Calculated properties

Within DFT-r2SCAN, Ba₂NdNbO₆ [Fm3̄m] is found to have a mean Bader charge (Ba) of 1.60 e, a mean Bader charge (Nd) of 2.16 e, a mean Bader charge (Nb) of 2.88 e and a mean Bader charge (O) of -1.37 e.